Computed values

Q: What does RPBE-D3//r2SCAN+rVV10 give for AlMe2Cl adsorbed on a free monolayer of WS2 (non-dissociative adsorption, θ = 0.72 nm⁻²) (remark: not checked against measurements)?
A: The adsorption energy (against half a free [AlMe2Cl]2 molecule) is -0.06 eV.

Q: What does HSE06-D3//r2SCAN+rVV10 give for AlCl₃ on GaN(101̄0) (F on every top Ga, H on every top N, one each) (non-dissociative adsorption, θ = 1.01 nm⁻²) (remark: not checked against measurements; at best metastable, as a reacted form is lower in r2SCAN+rVV10)?
A: The adsorption energy (against half a free Al2Cl6 molecule) is -1.00 eV.